Calculated properties

At the LAK on r2SCAN geometries level, an H atom (of a hydroxyl; nearest O at 0.980 and 2.00 Å; its O has Ga at 1.92 Å (which has 5 O), In at 2.18 Å (5 O)) at interstitial H (charge +1; as a hydroxyl; nearest metals Ga at 2.5 Å, In at 2.6 Å, Zn at 2.7 Å, Ga at 2.9 Å and Ga at 3.3 Å) in amorphous In-Ga-Zn oxide (In:Ga:Zn = 1:3:2) (remark: such values missed their lab check, which had only other elements; a learned potential made the glass) shows a nuclear quadrupole coupling constant C_Q of ²H of 0.249 MHz and a η_Q of 0.07.
At the HSE level, N on O's site in alpha-quartz SiO2 in P3221 (charge +1, spin 1, about C1 symmetry, nucleus: N with 2 Si at 1.80 to 1.81 Å, part of the defect and with the most spin) (remark: HSE06, which gave the structure, may spread the hole too far) shows a ¹⁴N HFC principal value A_ii (lowest in magnitude) of -16.9 MHz, an intermediate-magnitude principal value of the ¹⁴N hyperfine tensor of 48.4 MHz, a ¹⁴N HFC tensor principal value of greatest magnitude of 49.5 MHz and a core contribution to A_iso(¹⁴N) of -43.3 MHz.
According to LAK, half-Heusler BiNiMg (r2SCAN-optimized geometry) has a G/A (ballistic) across (001) of 0.666 ×10¹⁵ S/m², a G/A (ballistic) across (110) of 0.654 ×10¹⁵ S/m² and a G/A (ballistic) across (111) of 0.684 ×10¹⁵ S/m².
According to HSE06 on r2SCAN geometries, an In atom (bonded to 6 O; 3.67 Å from the defect) at an O vacancy holding one H (charge +1; as H on metal; the missing O was bonded to 2 In, 1 Ga and 1 Zn; nearest metals In at 2.1 Å, Zn at 2.2 Å, In at 2.2 Å, Ga at 2.5 Å and Zn at 3.0 Å) in amorphous In-Ga-Zn oxide (In:Ga:Zn = 2:1:1) (remark: such values missed their lab check, which had only other elements; a learned potential made the glass) has a ¹¹⁵In C_Q of -274 MHz.
According to r2SCAN+rVV10, a P atom (bonded to 3 H, and to Al of the surface) of intact adsorbed PH3 on bare AlN(10-10) (coverage 1.08 per nm²) has a smallest bonded P–H distance of 1.40 angstrom, a distance from P to its farthest bonded H neighbor of 1.42 angstrom, a P(adsorbate)-Al(surface) bond distance of 2.51 angstrom and a z coordinate relative to the highest non-hydrogen atom of the slab without adsorbate of 2.1 angstrom.
At the ωB97M-V/C-PCM//B3LYP-D4 level, the aqueous cleavage of the Si-O bond of Si(OSi(OH)3)F2-OSi(OH)3 (a cluster model of SiO2) by water (3 further explicit waters, in pure water, associative path) (remark: this method missed its lab check; in ωB97M-V/SMD it lies below a neighboring minimum, so is no barrier from that side) shows a G(TS2) − G(separated reactants) for H transfer at 25 °C of 31.5 kJ/mol.
At the LAK + Boltzmann transport with a constant relaxation time level, Ga2InAu2 in P6_3/mmc, no. 194 (r2SCAN-optimized geometry) (remark: the same calculation in r2SCAN missed its lab check on Hall coefficients for a constant mean free path) shows a low-field ordinary Hall constant at 295 K for a field applied along the a direction (positive if hole-like) of 0.404 ×10⁻¹⁰ m³/C, a 295 K low-field ordinary Hall coefficient (B along c, electrons negative, holes positive) of 1.85 ×10⁻¹⁰ m³/C and an ordinary ⟨R_H⟩ (295 K, B → 0, orientation average) of 0.886 ×10⁻¹⁰ m³/C.
At the HSE06 on r2SCAN geometries level, β-Ga2O3 (C2/m) with Nb on 4.17% of the Ga sites (1.6×10²¹ cm⁻³) (periodic array of neutral dopants, site beside 6 O, at the undoped r2SCAN lattice, site symmetry m, no spin-orbit coupling) (remark: this method missed its lab check; dopant states pin the Fermi level, so the carrier count is an estimate) shows a calculated shift in bandgap energy from the undoped to the doped crystal (host-like band edges) of 0.161 eV.
According to PBEsol on HSE06 geometries, N replacing O in m-hafnium(IV) oxide (charge +2, spin 1/2, on the O site with 3 Hf at a mean 2.08 Å, about C1 symmetry, nucleus: Hf with 6 O at 2.05 to 2.23 Å and 1 N at 2.24 Å, 2.24 Å from the atom with the most spin) has a site spin magnetisation (Voronoi-cell integration) of -0.003 electrons.
According to scalar-relativistic CCSD(T), an isolated neutral H–I atom pair (pair energy minus the sum of the isolated-atom energies, lowest state found) (remark: not checked against measurements) has an interaction potential at an internuclear distance of 1.2 Å of -0.190 eV and an interaction potential at an internuclear distance of 1.3 Å of -1.932 eV.
At the scalar-relativistic Hartree-Fock level, an isolated neutral Ca–Nb atom pair (pair energy minus the sum of the isolated-atom energies, lowest state found) (remark: not checked against measurements) shows an interaction potential at an internuclear distance of 0.25 Å of 8735.9 eV, an interaction potential at an internuclear distance of 0.3 Å of 5779.6 eV, an interaction potential at an internuclear distance of 0.35 Å of 4010.5 eV, an interaction potential at an internuclear distance of 0.4 Å of 2767.6 eV, an interaction potential at an internuclear distance of 0.45 Å of 1977.8 eV and an interaction potential at an internuclear distance of 0.5 Å of 1461.8 eV.
At the r2SCAN+rVV10 level, a single Ir adatom at an A-type step on Ir(111) with 50% Ag in the edge row, at every other site (remark: the adatom is metastable, as it's lower once it enters or rearranges the surface; the added element's arrangement is assumed) shows an adsorption energy difference between the foot of the step and the terrace (step minus terrace, negative if the step is favored) of -1.182 eV.